First-principles data

Formula, Case, Functional, Remark, Result
"silanol-terminated SiO2(101) in the α-cristobalite structure, αOH = 4.9 OH/nm² (single silanols only)", "reaction O-Mo(NtBu)2(NMe2)* + H → O-Mo(NtBu)2* + HNMe2 (ligand's removal by a hydrogen atom; following O-H* + Mo(NtBu)2(NMe2)2 → O-Mo(NtBu)2(NMe2)* + HNMe2; the grafted Mo is bonded to one O of the surface), 1.63 nm² slab cell", rev-vdW-DF2//r2SCAN+rVV10, not checked against measurements; the surface has already gained unpaired spins, E_ads of the unreacted molecule (negative = bound) -0.93 eV
"Si(100)-(2×1) fully terminated by H–Si–Si–OH dimers, all oriented the same way along the row", "reaction O-H* + AlCl3 → O-AlCl2* + HCl (first ligand exchange), periodic cell with a 1.18 nm² cross section", HSE06-D3(BJ)//r2SCAN+rVV10 with a ωB97M-V cluster correction, not checked against measurements, "binding energy of the reactant to the surface (negative if bound) -2.08 eV; overall reaction energy ΔE (isolated reactants → isolated products) -1.21 eV; energy change on going from infinitely separated reactants to surface-bound products, before any desorb -1.66 eV; gaseous product desorption energy 0.45 eV"